Within ωB97M-V without VV10//ωB97X-D3(BJ), gaseous GeH2Cl (name: chlorogermyl radical) (remark: not checked against measurements) is found to have a mean static electronic polarisability of 7.27 Å³.
gaseous RuH2(CO)2 (name: dicarbonyldihydridoruthenium) was studied in ωB97M-V without VV10//ωB97X-D3(BJ) (remark: not checked against measurements), where its mean static electronic polarisability equals 10.5 Å³.
gaseous Ti(SiCl3)Cl3 (name: trichloro(trichlorosilyl)titanium) was studied in ωB97M-V without VV10//ωB97X-D3(BJ) (remark: not checked against measurements), where its mean static electronic polarisability equals 21.8 Å³.
Within ωB97M-V without VV10//ωB97X-D3(BJ), gaseous AsFCl (name: chlorofluoroarsenic) (remark: not checked against measurements) is found to have a mean static electronic polarisability of 6.67 Å³.